DFT results

r2SCAN+rVV10 predicts that rutile TiO2 with 1 Ti replaced by W and 2 O by N in a supercell of 8 formula units (lowest-energy configuration found, relaxed to zero stress, space group Cm, parent rutile axes with a ≤ b) (remark: not checked against measurements; undoped rutile TiO2 comes out much too soft; includes local shifts around the defects) has a mean polar displacement of Ti along a of 0.019 Å, a mean polar displacement of Ti along b of 0.019 Å and a mean polar displacement of Ti along c of 0.063 Å.

PBEsol gives La/P co-substituted anatase TiO2 with 1 La and 1 P on the Ti sublattice per 8 f.u. (most favorable arrangement found, P1 symmetry, no external stress, a ≤ b in the ideal anatase frame) (remark: not checked against measurements; the anatase cell is probably only metastable; the anatase cell is partly reconstructed; includes local shifts around the defects) a mean polar displacement of Ti along a of 0.083 Å, a mean polar displacement of Ti along b of 0.135 Å, a mean polar displacement of Ti along c of 0.006 Å and an ionic polarization from formal charges of 66.2 μC/cm².

LDA predicts that rutile-structured TiO2 with 2 gallium substituted for titanium and 1 missing oxygen atom per 8 formula units (lowest-energy configuration found, (110) film epitaxially strained to RuO2, space group P1, axes of the ideal rutile cell with a ≤ b) (remark: not checked against measurements; for one orientation of the dopants; undoped rutile TiO2 comes out much too soft; includes local shifts around the defects) has a mean polar displacement of Ti along a of 0.101 Å, a mean polar displacement of Ti along b of 0.064 Å and a mean polar displacement of Ti along c of 0.080 Å.

PBEsol predicts that perovskite SrTiO3 ((110) film clamped to the lattice of LaNiO3, space group Imm2, pseudocubic axes a ≤ b) (remark: not checked against measurements; functionals disagree on whether it's polar; omits the quantum motion that keeps real SrTiO3 non-polar) has a mean polar displacement of Ti along a of 0.037 Å, a mean polar displacement of Ti along b of 0.037 Å and a mean polar displacement of Ti along c of 0.000 Å.

PBEsol gives a rutile TiO2/SnO2 (100) superlattice (layers alternately 2 and 2 cation planes thick, stress-free, space group Pc, axes in the ideal rutile setting) (remark: not checked against measurements; undoped rutile TiO2 comes out much too soft) a mean polar displacement of Ti along a of 0.000 Å, a mean polar displacement of Ti along b of 0.011 Å and a mean polar displacement of Ti along c of 0.174 Å.

r2SCAN+rVV10 gives rutile TiO2 with 1 O replaced by S in a supercell of 8 formula units (stress-free, space group Cm, the ideal rutile cell's axes a ≤ b) (remark: not checked against measurements; undoped rutile TiO2 comes out much too soft; includes local shifts around the defects) a mean polar displacement of Ti along a of 0.110 Å, a mean polar displacement of Ti along b of 0.100 Å and a mean polar displacement of Ti along c of 0.000 Å.

PBEsol predicts that rutile TiO2 with 1 La for Ti and 1 Sb for Ti in 8 formula units (lowest arrangement found, stress-free, space group C2, the ideal rutile cell's axes a ≤ b) (remark: not checked against measurements; the rutile cell is partly reconstructed; functionals give different forms of the rutile cell; undoped rutile TiO2 comes out much too soft; includes local shifts around the defects) has a mean polar displacement of Ti along a of 0.005 Å, a mean polar displacement of Ti along b of 0.005 Å and a mean polar displacement of Ti along c of 0.000 Å.

PBEsol predicts that the 4-formula-unit SrTiO3 perovskite supercell with 1 La substituted for Sr and 1 Al for Ti (lowest arrangement found, (001) film clamped to the lattice of SrVO3, space group P2, pseudocubic axes a ≤ b) (remark: not checked against measurements; for one orientation of the dopants; omits the quantum motion that keeps real SrTiO3 non-polar; includes local shifts around the defects) has a mean polar displacement of Ti along a of 0.000 Å, a mean polar displacement of Ti along b of 0.000 Å, a mean polar displacement of Ti along c of 0.004 Å and an ionic polarization from formal charges of 0.6 μC/cm².

r2SCAN+rVV10 predicts that BaTiO3 (perovskite) (coherently strained (001) film, biaxial ε_∥ = -2%, P4mm symmetry, referred to pseudocubic axes with b ≥ a) (remark: not checked against measurements) has a mean polar displacement of Ti along a of 0.000 Å, a mean polar displacement of Ti along b of 0.000 Å and a mean polar displacement of Ti along c of 0.195 Å.

r2SCAN+rVV10 gives a perovskite SrTiO3/CaTiO3 (111) superlattice (cation planes per layer: 3 and 1 alternating, stress: 0, space group: P1, axes: pseudocubic, a ≤ b ≤ c) (remark: not checked against measurements; functionals disagree on how polar it is; omits the quantum motion that keeps real SrTiO3 non-polar) a mean polar displacement of Ti along a of 0.054 Å, a mean polar displacement of Ti along b of 0.056 Å and a mean polar displacement of Ti along c of 0.054 Å.

r2SCAN+rVV10 gives Ba-doped SrTiO3 perovskite (3 Ba replacing Sr per 8 f.u.) (monoclinic Cm, one special quasirandom structure, stress-free, pseudocubic axes a ≤ b ≤ c) (remark: not checked against measurements; omits the quantum motion that keeps real SrTiO3 non-polar; includes local shifts around the defects) a mean polar displacement of Ti along a of 0.066 Å, a mean polar displacement of Ti along b of 0.067 Å and a mean polar displacement of Ti along c of 0.067 Å.

r2SCAN+rVV10 predicts that perovskite SrTiO3 with 1 La for Sr and 1 Al for Ti in 4 formula units (lowest arrangement found, (001) film clamped to the lattice of SrRuO3, space group P1, pseudocubic axes a ≤ b) (remark: not checked against measurements; for one orientation of the dopants; omits the quantum motion that keeps real SrTiO3 non-polar; includes local shifts around the defects) has a mean polar displacement of Ti along a of 0.030 Å, a mean polar displacement of Ti along b of 0.006 Å and a mean polar displacement of Ti along c of 0.007 Å.

LDA predicts that anatase-type TiO2 containing 1 oxygen vacancy and 1 Ti-site Be for every 12 formula units (minimum-energy configuration among those tried, stress σ = 0, SG Cm, ideal anatase axes a ≤ b) (remark: not checked against measurements; includes local shifts around the defects) has a mean polar displacement of Ti along a of 0.000 Å, a mean polar displacement of Ti along b of 0.062 Å, a mean polar displacement of Ti along c of 0.027 Å and an ionic polarization from formal charges of 8.2 μC/cm².

PBEsol predicts that Bi/Ta co-substituted anatase TiO2 with 1 Bi and 1 Ta on the Ti sublattice per 8 f.u. (most favorable arrangement found, P1 symmetry, no external stress, a ≤ b in the ideal anatase frame) (remark: not checked against measurements; includes local shifts around the defects) has a mean polar displacement of Ti along a of 0.008 Å, a mean polar displacement of Ti along b of 0.023 Å and a mean polar displacement of Ti along c of 0.069 Å.

LDA gives perovskite-type CaTiO3 with 2 Y on the Ti sublattice and 1 vacancy on the O sublattice per 8 formula units (lowest-energy configuration found, zero stress, space group P1, pseudocubic axes with a ≤ b ≤ c) (remark: not checked against measurements; includes local shifts around the defects) a mean polar displacement of Ti along a of 0.070 Å, a mean polar displacement of Ti along b of 0.020 Å and a mean polar displacement of Ti along c of 0.096 Å.

LDA predicts that perovskite-type SrTiO3 with 2 Y on the Ti sublattice and 1 vacancy on the O sublattice per 8 formula units (lowest-energy configuration found, zero stress, space group P1, pseudocubic axes with a ≤ b ≤ c) (remark: not checked against measurements; omits the quantum motion that keeps real SrTiO3 non-polar; includes local shifts around the defects) has a mean polar displacement of Ti along a of 0.059 Å, a mean polar displacement of Ti along b of 0.018 Å and a mean polar displacement of Ti along c of 0.081 Å.

PBEsol gives perovskite BaTiO3 with 1 Ba vacancy and 1 O vacancy in 8 formula units (lowest arrangement found, stress-free, space group Cm, pseudocubic axes a ≤ b ≤ c) (remark: not checked against measurements; includes local shifts around the defects) a mean polar displacement of Ti along a of 0.035 Å, a mean polar displacement of Ti along b of 0.035 Å and a mean polar displacement of Ti along c of 0.129 Å.

r2SCAN+rVV10 predicts that CaTiO3 (perovskite) ((110) film clamped to the lattice of SrRuO3, space group Pna21, pseudocubic axes a ≤ b) (remark: not checked against measurements) has a mean polar displacement of Ti along a of 0.000 Å, a mean polar displacement of Ti along b of 0.000 Å and a mean polar displacement of Ti along c of 0.118 Å.

r2SCAN+rVV10 gives anatase TiO2 co-doped with 1 In on Ti and 1 F on O sites per 8 formula units (lowest arrangement found, stress-free, space group Cmm2, the ideal anatase cell's axes a ≤ b) (remark: not checked against measurements; includes local shifts around the defects) a mean polar displacement of Ti along a of 0.000 Å, a mean polar displacement of Ti along b of 0.000 Å, a mean polar displacement of Ti along c of 0.047 Å and an ionic polarization from formal charges of 4.9 μC/cm².

PBEsol predicts that rutile TiO2 ((100) film strained 25% of the way to the lattice of RuO2, space group Pnn2, the ideal rutile cell's axes) (remark: not checked against measurements; functionals disagree on whether it's polar; undoped rutile TiO2 comes out much too soft) has a mean polar displacement of Ti along a of 0.000 Å, a mean polar displacement of Ti along b of 0.000 Å and a mean polar displacement of Ti along c of 0.067 Å.

LDA gives Y/Ta-substituted SrTiO3 in the perovskite structure (1 Ti-site Y and 1 Ti-site Ta per 4 f.u.) (lowest-energy configuration found, zero stress, space group P1, pseudocubic axes with a ≤ b ≤ c) (remark: not checked against measurements; omits the quantum motion that keeps real SrTiO3 non-polar; includes local shifts around the defects) a mean polar displacement of Ti along a of 0.033 Å, a mean polar displacement of Ti along b of 0.117 Å and a mean polar displacement of Ti along c of 0.129 Å.

LDA predicts that anatase TiO2:B,H (1 B replacing Ti, 1 interstitial H, 8-formula-unit cell) (most favorable arrangement found, P1 symmetry, no external stress, a ≤ b in the ideal anatase frame) (remark: not checked against measurements; includes local shifts around the defects) has a mean polar displacement of Ti along a of 0.012 Å, a mean polar displacement of Ti along b of 0.007 Å and a mean polar displacement of Ti along c of 0.038 Å.

PBEsol gives anatase TiO2 co-doped with 1 Be on Ti and 2 F on O sites per 16 formula units (most favorable arrangement found, P1 symmetry, no external stress, a ≤ b in the ideal anatase frame) (remark: not checked against measurements; includes local shifts around the defects) a mean polar displacement of Ti along a of 0.002 Å, a mean polar displacement of Ti along b of 0.010 Å and a mean polar displacement of Ti along c of 0.010 Å.

PBEsol predicts that the 8-formula-unit CaTiO3 perovskite supercell with 1 La substituted for Ca and 1 Al for Ti (single SQS, zero stress, space group P1, pseudocubic axes with a ≤ b ≤ c) (remark: not checked against measurements; includes local shifts around the defects) has a mean polar displacement of Ti along a of 0.002 Å, a mean polar displacement of Ti along b of 0.009 Å and a mean polar displacement of Ti along c of 0.021 Å.

r2SCAN+rVV10 predicts that a (100) superlattice of rutile TiO2 and HfO2 (2 and 1 cation planes in turn, stress-free, space group Pnn2, the ideal rutile cell's axes) (remark: not checked against measurements; the rutile cell can't hold a distortion that may lower it; undoped rutile TiO2 comes out much too soft) has a mean polar displacement of Ti along a of 0.000 Å, a mean polar displacement of Ti along b of 0.000 Å and a mean polar displacement of Ti along c of 0.147 Å.

LDA predicts that rutile-structured TiO2 with 1 magnesium substituted for titanium and 1 missing oxygen atom per 8 formula units ((101) epilayer commensurately strained on RuO2, most stable atomic arrangement identified, sp. gr. P1, crystallographic axes of ideal rutile) (remark: not checked against measurements; for one orientation of the dopants; undoped rutile TiO2 comes out much too soft; includes local shifts around the defects) has a mean polar displacement of Ti along a of 0.001 Å, a mean polar displacement of Ti along b of 0.005 Å, a mean polar displacement of Ti along c of 0.089 Å and an ionic polarization from formal charges of 15.0 μC/cm².

PBEsol gives Zr-doped SrTiO3 perovskite (1 Zr replacing Ti per 4 f.u.) ((001) layer biaxially strained by 0%, P1 space group, pseudocubic a axis no longer than b) (remark: not checked against measurements; for one orientation of the dopants; omits the quantum motion that keeps real SrTiO3 non-polar; includes local shifts around the defects) a mean polar displacement of Ti along a of 0.067 Å, a mean polar displacement of Ti along b of 0.065 Å and a mean polar displacement of Ti along c of 0.091 Å.

LDA predicts that rutile-type TiO2 with 2 Y and 1 Mo substituted on the Ti sublattice per 8-formula-unit cell (most stable arrangement identified, unstressed, Imm2 (No. 44), ideal rutile frame with a ≤ b) (remark: not checked against measurements; undoped rutile TiO2 comes out much too soft; includes local shifts around the defects) has a mean polar displacement of Ti along a of 0.038 Å, a mean polar displacement of Ti along b of 0.038 Å and a mean polar displacement of Ti along c of 0.000 Å.

PBEsol gives perovskite-type SrTiO3 with 2 Ta on the Ti sublattice and 1 vacancy on the Sr sublattice per 4 formula units (lowest-energy configuration found, zero stress, space group C2, pseudocubic axes with a ≤ b ≤ c) (remark: not checked against measurements; omits the quantum motion that keeps real SrTiO3 non-polar; includes local shifts around the defects) a mean polar displacement of Ti along a of 0.000 Å, a mean polar displacement of Ti along b of 0.000 Å and a mean polar displacement of Ti along c of 0.041 Å.

r2SCAN+rVV10 predicts that rutile TiO2 with 1 Ti replaced by Al and 1 O by F in a supercell of 8 formula units (lowest-energy configuration found, (001) film under 0% biaxial strain, space group Cm, ideal rutile axes with a ≤ b) (remark: not checked against measurements; undoped rutile TiO2 comes out much too soft; includes local shifts around the defects) has a mean polar displacement of Ti along a of 0.013 Å, a mean polar displacement of Ti along b of 0.013 Å, a mean polar displacement of Ti along c of 0.052 Å and an ionic polarization from formal charges of 9.2 μC/cm².

PBEsol predicts that Ruddlesden-Popper Sr3Ti2O7 with 2 Ti replaced by Zr per 2 formula units (lowest arrangement found, stress-free, space group P21, the ideal Ruddlesden-Popper cell's axes a ≤ b) (remark: not checked against measurements; functionals disagree on whether it's polar; includes local shifts around the defects) has a mean polar displacement of Ti along a of 0.003 Å, a mean polar displacement of Ti along b of 0.003 Å, a mean polar displacement of Ti along c of 0.000 Å and an ionic polarization from formal charges of 0.8 μC/cm².

PBEsol gives TiO2 in the rutile structure with Al on 1 of the Ti sites and H on 1 of the interstitial sites in 8 formula units (most stable ordering in the search, (001) layer under +2% equibiaxial strain, P1 phase, a ≤ b along the ideal rutile axes) (remark: not checked against measurements; undoped rutile TiO2 comes out much too soft; includes local shifts around the defects) a mean polar displacement of Ti along a of 0.075 Å, a mean polar displacement of Ti along b of 0.009 Å and a mean polar displacement of Ti along c of 0.051 Å.